Calculated properties

r2SCAN molecular dynamics predicts that the recoil ejection of Cu from the surface of bare Cu(110) (kick along the outward normal to the Cu atom, which has 11 Cu-Cu bonds to the surface and lies 1.14 Å below the highest atom, 0.72 nm² cell at 0 K, one trajectory after a recoil of 5.978 eV) has a perpendicular kinetic energy E⊥ of Cu at 98.04 fs of 2.35 eV, a perpendicular kinetic energy E⊥ of Cu at 120.01 fs of 1.56 eV, a perpendicular kinetic energy E⊥ of Cu at 147.49 fs of 0.94 eV, a perpendicular kinetic energy E⊥ of Cu at 175.93 fs of 0.66 eV and a perpendicular kinetic energy E⊥ of Cu at 217.78 fs of 0.49 eV.